Calculated properties

## C9H4OF4 [P1]
r2SCAN+rVV10 results
bulk modulus B_0: 15 GPa

## Y6Rh2AuTe3 [C2/m]
r2SCAN+rVV10 results
ε_2 at 3 eV excluding the intraband (Drude) term: 12
ε_2 at 5 eV excluding the intraband (Drude) term: 11

## V8Pt [I4/mmm]
DFT (r2SCAN) results
bulk modulus B_0: 213 GPa

## Pd9CuSb2 [P4/mmm]
DFT (r2SCAN) results
unsigned quadrupole coupling constant (QCC) of Sb: 21.5 MHz
highest pure quadrupole resonance frequency of antimony: 6.44 MHz